Simulation summary

SrRh2Zn2 [I4/mmm]
functional: PBEsol+DMFT
largest long-lived d-shell local moment in the paramagnetic state: 0.058 μB
instantaneous d-shell moment (maximum over sites): 1.020 μB
quasiparticle mass enhancement: 1.125

NiSe2V2O10 [P-1]
functional: PBEsol+DMFT
largest long-lived d-shell local moment in the paramagnetic state: 1.807 μB
instantaneous d-shell moment (maximum over sites): 1.869 μB